Simulation summary

optB88-vdW//rev-vdW-DF2 predicts that the formation of CH$_{3}$O* and H* from CH$_{3}$OH* on the Ir(211) slab with Cp preadsorbed at a surface density of 1.6 nm⁻² (1.82 nm² cell) (remark: the same calculation in rev-vdW-DF2 missed its lab check on clean surfaces' barriers; any barrier to entering the layer is left out) has an energy of the transition state relative to the gas-phase reactant of -0.31 eV.
rev-vdW-DF2 predicts that the reaction Al(CH3CH(CH2)CH3)F* → AlF* + CH3CH(CH2)CH3* on Al/Ru-terminated RuAl(110) (remark: this method missed its lab check) has an activation barrier from the adsorbed reactant of 0.05 eV.
PBEsol predicts that the band of the symmetric Si-H stretch of SiH2 bonded to Cl and O (one mode per cell) at the reacting site after the step O-SiMe3* + SiH2Cl2 → O-SiH2Cl* + SiMe3Cl (earlier: SiMe3(NMe2) binds at O-H and loses NMe2 as HNMe2) on (101)-oriented alpha-cristobalite SiO$_{2}$ with 4.9 Q3 Si-OH surface sites per nm² (1.6 nm² cell) (remark: the product may have lower forms) has a mean length of the stretching bonds of 1.488 Å.
r2SCAN predicts that an O atom (bonded to 1 Ga and 2 Zn; 3.78 Å from the defect) at interstitial H (charge -1; as a hydroxyl; nearest metals Ga at 2.5 Å, Ga at 2.5 Å, Ga at 2.5 Å, Zn at 2.6 Å and Ga at 3.2 Å) in amorphous Ga-Zn oxide (Ga:Zn = 5:1) (remark: such values missed their lab check; a learned potential made the glass; metals trap two of the electrons) has a quadrupole coupling C_Q of ¹⁷O of 5.26 MHz and a field-gradient asymmetry η of 0.45.
ωB97M-V/SMD//B3LYP-D4 with no outer waters and a literature proton hydration energy gives the ionization equilibrium [Pb(H$_{3}$SiO$_{4}$)(H$_{2}$O)$_{3}$]⁺ ⇌ H⁺ + [Pb(H$_{3}$SiO$_{4}$)(OH)(H$_{2}$O)$_{2}$] in aqueous media (ligand, in any protonation state: silicate) (remark: this method missed its lab check; the method's mean absolute error on like measurements is 4.1 log units) a pKa at 25 °C of 5.9 and a standard Gibbs energy of reaction at 25 °C of 33.9 kJ/mol.
r2SCAN+rVV10 predicts that a freestanding ($\bar{1}$01)-oriented monoclinic HfO$_{2}$ (P21/c) thin film with a thickness of 8 cation layers (with 3 HCl taken up on each face per 35 Å² cell) (remark: not checked against measurements; some molecules are loosely bound and turn easily; sensitive to the arrangement of H; the k-mesh can miss a band edge) has an electron affinity (mean of both faces) of 4.17 eV and a calculated band gap (counting any surface states) of 4.18 eV.
HSE06 predicts that a near-interface Si vacancy in SiO$_{2}$/Si$_{0.75}$Ge$_{0.25}$(110) with the Si$_{0.75}$Ge$_{0.25}$ strained to match Si (0.8 Å into the Si0.75Ge0.25 from interface 2, at a site bonded to 1 O + 3 Si) (remark: one site in one model; one charge is only metastable; includes a wider rearrangement of the stack; not converged with the cell's size; this method missed its lab check) has a transition level above valence band of Si0.75Ge0.25 (-1/-2) of 1.49 eV, a transition level below conduction band of Si0.75Ge0.25 (-1/-2) of -0.60 eV, a transition level above valence band of amorphous SiO2 (-1/-2) of 5.36 eV and a transition level below conduction band of amorphous SiO2 (-1/-2) of 2.11 eV.
harmonic transition-state theory on r2SCAN+rVV10//rev-vdW-DF2 gives the reaction Ru(EtCp)(dmpd)* → Ru(cyclo[C(CH2CH3)CCHCHCH])(dmpd)* + H* on Ru(10-15) precovered with 5.9 CO per nm² (1.69 nm² cell, dmpd: 2,4-dimethylpentadienyl) (remark: the same calculation in rev-vdW-DF2 missed its lab check on clean surfaces' barriers; the barrier may be too high, as the path starts above the reactants' lowest state; any barrier to entering the layer is left out; may be too fast, as any rise to the separated fragments isn't counted) a log10 of the reaction probability per collision from the gas (300 °C, if the layer doesn't block it) of 0.0.
PBEsol on HSE06 geometries predicts that Cl on O's site next to Ga on Zr's site in monoclinic ZrO2 (P21/c) (charge -1, spin 1/2, on the O site with 3 Zr at a mean 2.09 Å, about C1 symmetry, nucleus: Cl with 1 Ga at 2.34 Å and 2 Zr at 2.51 to 2.54 Å, part of the defect, 2.51 Å from the atom with the most spin) (remark: this charge is never the stable one; the isotropic part lacks core polarization; in a test radical the isotropic part was over 25% off the all-electron value) has an isotropic ³⁵Cl hyperfine coupling a of -1.20 MHz and an axial ³⁵Cl hyperfine coupling b (A∥ = a + 2b) of 0.44 MHz.
LAK on r2SCAN geometries predicts that a Zn atom (bonded to 4 O and 1 H; to 4 O without the defect; 1.87 Å from the defect) at an O vacancy holding one H (charge +1; as H on metal; the missing O was bonded to 3 In and 2 Zn; nearest metals Zn at 1.9 Å, In at 2.1 Å, In at 2.5 Å, In at 2.7 Å and Zn at 2.7 Å) in amorphous indium-zinc oxide (1:2 In:Zn) (remark: such values missed their lab check; a learned potential made the glass) has a quadrupole coupling C_Q of ⁶⁷Zn of -28.8 MHz.
PBEsol ΔSCF on r2SCAN+rVV10 geometries gives a C atom (in C11H20O2; bonded to O and 2 C, and to N of the surface) of reacted 2,2,6,6-tetramethyl-3,5-heptanedione (enol) (inserted into a surface Si-N bond) on NH$_{2}$/NH-terminated a-Si$_{3}$N$_{4}$ (4.3 NH$_{2}$ nm⁻², 4.3 NH nm⁻²) (coverage 0.43 per nm²) (remark: not checked against measurements; one small patch, and a learned potential made the glass; the surface is metastable, as it has a lower form; other products may be lower) a core-level C 1s binding-energy shift (relative to C bonded to O and 2 C in gaseous Hthd, 1.25, 1.43 and 1.53 Å from its heavy neighbours) of -1.10 eV.
HSE06 on r2SCAN geometries gives an In atom (bonded to 5 O; to 6 O without the defect; 2.83 Å from the defect) at an O vacancy (charge 0; the missing O was bonded to 4 In; nearest metals In at 1.4 Å, In at 2.0 Å, In at 2.4 Å, In at 2.8 Å and Zn at 3.7 Å) in amorphous indium-zinc oxide (2:1 In:Zn) (remark: such values missed their lab check, which had only other elements; a learned potential made the glass) a quadrupole coupling C_Q of ¹¹⁵In of -85 MHz.